Simulation summary

Formula	Space group	Case	Method	Remark	Result
Pca2_1 Hf0.5Zr0.5O2 (100) slab in vacuum (5 cation layers)	-	polar axis c, Hf and Zr in alternate planes, bare	r²SCAN+rVV10	not checked against measurements	average bond length d_avg in cation layer 1 counted from the face on the positive side of the polarization 2.050 Å; average bond length d_avg in cation layer 2 counted from the face on the positive side of the polarization 2.108 Å; average bond length d_avg in cation layer 3 counted from the face on the positive side of the polarization 2.120 Å; average bond length d_avg in cation layer 4 counted from the face on the positive side of the polarization 2.110 Å; average bond length d_avg in cation layer 5 counted from the face on the positive side of the polarization 2.048 Å
orthorhombic Pca2₁ Hf0.5Zr0.5O2	-	(111) film at -1% biaxial strain, one quasi-random Hf16Zr16O64 cell, uniform polarization reversal through the tetragonal structure	r²SCAN+rVV10	-	saddle-point volume per cation site 33.32 Å3; calculated E_gap (at the transition state) 4.91 eV
Pca2_1 ZrO2 (011) slab in vacuum (8 cation layers)	-	polar axis c, with 1 × (O²⁻ added on the positive face and O²⁻ taken off on the negative face) per 38 Å² cell	r²SCAN+rVV10	not checked against measurements; includes the effect of the field from its faces' net charge; it may have no barrier to the lower form; only metastable	half the slab's total excess 2D stress along the 5.27 Å lattice vector (tensile positive) -1.73 N/m; excess in-plane normal force per unit width per face perpendicular to the 5.27 Å cell edge (positive in tension) 5.58 N/m; absolute excess shear stress per surface along the 5.27 Å lattice vector 0.05 N/m
β-ZrF4(100) with one additional formula unit of ZrF4	-	reaction Zr* + 4 F* + TMEDA(g) → ZrF4(TMEDA)(g) (TMEDA = tetramethylethylenediamine) at the added Zr atom (originally bonded to 6 F), 1.54 nm² cell	HSE06-D3(BJ)//r²SCAN+rVV10	not checked against measurements	overall reaction energy per removed atom -0.20 eV
β-Ga2O3	-	C atom occupying an O lattice site next to a Ti atom occupying a Ga lattice site, charge +1, at a 3-fold site of O and a 6-fold site of Ga, Cs symmetry, atom: the defect's C, with 1 O, 2 Ga and 1 Ti as neighbours	PBEsol at r²SCAN's lattice	-	highest local vibrational mode (LVM) frequency with only this atom allowed to move 722 cm⁻¹
dissociation step *Mo(C2H5)F3 → *MoF3 + *C2H5 on the (110) facet of Mo	-	-	rev-vdW-DF2	-	stretched Mo-C bond length in the TS geometry (bond breaking) 2.38 Å; magnitude of the TS imaginary frequency with the slab atoms held fixed 93 cm⁻¹; net QTAIM charge on the adsorbate in the transition state -1.16 e; zero-point energy correction to the forward activation energy -0.04 eV
wurtzite-type GaN with boron substituted on 16.7% of the cation sites	-	(0001) film at +3% biaxial strain, one quasi-random Ga40B8N48 cell, uniform polarization reversal through the layered hexagonal structure	GGA-PBEsol	the same calculation in r2SCAN+rVV10 missed its lab check; real films switch at far lower fields	intrinsic coercive field for forward switching, from the steepest slope of the energy path 35.0 MV/cm; backward intrinsic coercive field (maximum-slope estimate from the switching path) 35.2 MV/cm
WC	P-6m2, No. 187	freestanding 0.83-nm-diameter nanowire oriented along the [10-10] direction, 26 atoms per repeat, as W13C13	r²SCAN	-	bond deficit of the ideal cut normalised to the bulk bond count (r_cut = 2.64 Å) 27 %; ratio of undercoordinated to total atoms Nuc/N_tot for the ideal bulk truncation 69 %
the gas-phase reaction Al(N(CH3)2)2(hfac) → AlH(N(CH3)2)(hfac) + CH3NCH2	-	hfac: hexafluoroacetylacetonate	RPBE//PBE0-D3(BJ)	not checked against measurements	molar enthalpy of reaction at 298 K 120.2 kJ mol⁻¹
zinc-blende Ge0.5Si0.5	-	Nb atom occupying a Si lattice site	HSE	a charge may not be stable	most positive stable charge state 1 e
gas-phase reaction Ge2H6 + NH3 → GeH3(NH2) + GeH4	-	-	ωB97M(2)//PBE0-D3(BJ)	not checked against measurements	reaction enthalpy change, ΔH_rxn (298 K) 31.8 kJ mol⁻¹
SiH2I2/TiSi(210) adsorption system (Si-terminated surface, crystal axes chosen so that b < c < a)	-	-	detailed balance with unit sticking on RPBE//rev-vdW-DF2	the same calculation in rev-vdW-DF2 missed its lab check on binding energies; some starts fell apart, so it may be short-lived	base-10 logarithm of the desorption rate constant in s⁻¹ at 200 °C 9.4; base-10 logarithm of the desorption rate constant in s⁻¹ at 300 °C 10.7; base-10 logarithm of the desorption rate constant in s⁻¹ at 400 °C 11.6
a-InGaZnO (In:Ga:Zn = 3:1:2)	-	In atom (bonded to 6 O at 2.05 to 2.39 Å), defect-free, quenched sample 3	HSE06 on r²SCAN geometries	such values missed their lab check, which had only other elements; a learned potential made the glass	¹¹⁵In NMR quadrupolar coupling parameter C_Q -293 MHz
4H-SiC	-	Ga atom occupying a Si lattice site next to a C vacancy defect, on the hexagonal site of Si and the quasi-cubic site of C, net spin 1 μB at charge 0 and 0 μB at charge -1, in a metastable form at charge 0	HSE	-	mass-weighted atomic displacement between the relaxed 0 and -1 charge states 2.14 amu^½ Å; maximum atomic displacement between charge states 0 and -1 0.17 Å
a free-standing (0001) film of 10 cation layers cut from wurtzite (P63mc) GaN	-	bare	r²SCAN+rVV10	not checked against measurements; unsure, as the film's gap is nearly or fully closed in r2SCAN+rVV10; rough	ΔE(S→T) 0.7 eV
NiSi	Pnma, No. 62	W atom occupying a Ni lattice site, rich limits set by the pure elements or spontaneous vacancies, ignoring other compounds	PBEsol on r²SCAN geometries	not checked against measurements	heat of solution of bulk tungsten at the Ni-rich limit 2.14 eV; heat of solution of bulk tungsten at the Si-rich limit 0.96 eV
reactant complex of the gas-phase reaction CH3C(O)OH + Si(OH)(OSiH3)3 → H2O + Si(OSiH3)3(OC(O)(CH3))	-	singlet; second reactant: a molecular model of a lone silanol; surface modeled: silica	PW6B95-D3(BJ)//ωB97X-D3(BJ)	not checked against measurements	enthalpy at 298 K with respect to the infinitely separated reactants -43.8 kJ mol⁻¹
bare Co(0001) substrate	-	ordered monolayer of the thiol C12H23F3S (R-SH → RS* + ½ H2, R = 12,12,12-trifluorododecyl)	r²SCAN+rVV10 on rev-vdW-DF2 geometries	not checked against measurements; a small difference, which magnifies errors	incremental reaction energy per added molecule (3.17 → 3.81 nm⁻², negative if exothermic) -1.7 eV; incremental reaction energy per added molecule (3.81 → 4.76 nm⁻², negative if exothermic) -3.0 eV
the gas-phase reaction SiBr3I → SiBr3 + I	-	-	ωB97M-V//PBE0-D3(BJ)	-	molar enthalpy of reaction at 298 K 279.7 kJ mol⁻¹
bare Ru(0001) substrate	-	ordered monolayer of the phosphonic acid C12H24F3O3P (R-PO(OH)2 → RPO3H* + ½ H2, R = 12,12,12-trifluorododecyl)	BEEF-vdW on rev-vdW-DF2 geometries	this kind of calculation missed its lab check	most stable coverage by energy per molecule (among 3.17, 3.97 and 4.54) 3.17 molecules/nm²
adsorbate-free Ir(111)	-	Zn atom (in CH3Zn; bonded to C, and to 3 Ir of the surface) of reacted ZnMe2 (split into CH3Zn (on Ir) and CH3 (on Ir)), coverage 0.98 per nm²	r²SCAN ΔSCF on r²SCAN+rVV10 geometries	not checked against measurements; other products may be lower	core-level Zn 2p3/2 binding-energy shift (relative to Zn bonded to 2 C in gaseous ZnMe2, after adding the adsorbate-free surface's work function) -2.38 eV; initial-state part of the Zn 2p3/2 shift (relative to Zn bonded to 2 C in gaseous ZnMe2, after adding the adsorbate-free surface's work function) 0.78 eV; final-state (screening) part of the Zn 2p3/2 shift (relative to Zn bonded to 2 C in gaseous ZnMe2, after adding the adsorbate-free surface's work function) -3.16 eV
InGaZnO4 (amorphous, quench rate = 3 K/ps)	-	Zn atom (bonded to 4 O and 1 H; to 4 O without the defect; 1.87 Å from the defect) at interstitial H (charge -1; as H on metal; nearest metals Ga at 1.7 Å, Zn at 1.9 Å, Ga at 2.4 Å, Ga at 2.6 Å and Ga at 3.2 Å)	LAK on r²SCAN geometries	such values missed their lab check; a learned potential made the glass; usually not the lowest form at this charge	⁶⁷Zn quadrupolar coupling constant C_Q 10.1 MHz
reaction Al(CH3)3* → Al(CH3)2* + CH3* on Al/Ni-terminated NiAl(110) precovered with 7.5 Cl per nm²	-	0.94 nm² cell	harmonic transition-state theory on RPBE//rev-vdW-DF2	-	log10 of the reactive sticking coefficient at 300 °C, neglecting site blocking by the layer -21.2
pseudomorphic Os on monolayer h-BN	-	-	r²SCAN+rVV10	this method missed its lab check on wetting	formation energy per atom of monolayer 1 relative to the unstrained bulk metal (negative = wetting) 2.63 eV; formation energy per atom of monolayer 2 relative to the unstrained bulk metal 0.57 eV; formation energy per atom of monolayer 3 relative to the unstrained bulk metal 0.97 eV; change in surface free energy from the first ML at 0 K, with the metal chemical potential set to the bulk metal 7.78 J/m^2; cohesive energy per atom of the first monolayer on the substrate, including film–substrate bonding, vs. free atoms (positive = bound) 5.94 eV
an O vacancy in a stack of monoclinic HfO2(010) between TiN(001) electrodes with 3.7 more O per nm²	-	4.3 Å from the electrode's outer plane at interface 1, in the monoclinic HfO2, at a site bonded to 4 Hf, 9.4×10¹³ per cm²	HSE	one site in one model; includes a wider rearrangement of the stack; not checked against measurements	formation energy with EF at the electrode Fermi level, relative to O2 molecules 5.44 eV; energy to scavenge this O into the electrode by exchange with an inner N, which moves towards or into the interface (ΔE < 0 favourable) 6.46 eV; O scavenging energy, site to pre-existing electrode N vacancy (negative if favorable) 1.63 eV; segregation energy of this site's O to the nearer interface (negative = segregation favored) 3.28 eV
atomic F adsorbed on Si(111), with one OH on each top Si atom	-	coverage 0.87 per nm²	HSE06-D3//r²SCAN+rVV10	not checked against measurements; an idealized termination; a bond of the surface opens	adsorption energy (negative if bound) -3.53 eV; energy of adsorption from half an isolated F2 molecule -2.75 eV
c-In2O3	-	In vacancy defect, in its lowest form at each charge	HSE	not checked against measurements	P_min (q = -3, EF at VBM), lowest principal value of the elastic dipole tensor Pij (P > 0 for expansion) 8.5 eV; P2 (principal elastic dipole components ordered P1 ≤ P2 ≤ P3, positive = expansive), q = -3, EF = E_VBM 8.5 eV; largest principal value of the elastic dipole tensor in charge state -3 with the Fermi level at the VBM (positive for lattice expansion) 14.5 eV
Rh deposition on a Rh(211) substrate by thermal ALD with sequential CpRh(η2-C2H4)2 and O3 exposures	-	doses: 10 Pa for 2 s then 100 Pa for 10 s, with 5 s purges	a mean-field microkinetic model on r²SCAN+rVV10//rev-vdW-DF2 (worse than guessing on published processes)	this model missed its lab check; every site acts as a step edge in the model; the precursor already loosens a ligand as it lands; the model has no sink for the precursor's carbon, so any that stays limits growth; saturation is unsure, as dense layers rebuild the surface; the slab's lower magnetic state isn't used; near this end, the cycles swing, perhaps falsely, and their mean is taken	minimum temperature of the ALD window, scanned from 50 to 400 °C 175 °C
an isolated pair of neutral He and Li atoms	-	lowest electronic state found, relative to the separate atoms	scalar-relativistic LDA	not checked against measurements	energy relative to the separated atoms at R = 0.25 Å 136.7 eV; energy relative to the separated atoms at R = 0.3 Å 100.6 eV; energy relative to the separated atoms at R = 0.35 Å 76.34 eV; energy relative to the separated atoms at R = 0.4 Å 58.93 eV; energy relative to the separated atoms at R = 0.45 Å 45.89 eV; energy relative to the separated atoms at R = 0.5 Å 35.89 eV
Ti(NH2)F(ads) → Ti(NH)F(ads) + H(ads) on TiN(100) with mixed N/Ti termination	-	-	rev-vdW-DF2	the barrier may be too low, as DFT didn't follow the whole path	stretched N-H bond length in the TS geometry (bond breaking) 1.44 Å; magnitude of the TS imaginary frequency with the slab atoms held fixed 1221 cm⁻¹; net QTAIM charge on the adsorbate in the transition state -0.29 e; zero-point energy correction to the forward activation energy -0.15 eV
antipolar orthorhombic HfO2 (Pbca) with 3.12 cat.% Y, 3.12 cat.% Sc and charge-compensating oxygen vacancies (1.56% of O sites)	-	stress-free, one quasi-random Hf30YScO63 cell	r²SCAN	not checked against measurements	min(apc, bpc, cpc) 5.018 Å; intermediate edge length of the pseudocubic cell 5.084 Å; largest pseudocubic lattice parameter 5.234 Å
Si-doped monoclinic HfO2 (P21/c) with 6.25% of cation sites substituted	-	clamped to the polar phase's (111) plane at 0% biaxial strain, in its own lowest orientation, one quasi-random Hf30Si2O64 cell	GGA-PBEsol	not checked against measurements; the monoclinic phase is strongly distorted	total energy relative to the ferroelectric orthorhombic (Pca2_1) film 3.3 meV per formula unit